rev-vdW-DF2 run on In2SeS4 (space group C2/m, #12) (remark: doubtful: the cell and its end members may not have kept one structure) finished: energy of mixing from In2Se5 and In2S5 in the C2/m structure = -56.53 meV/atom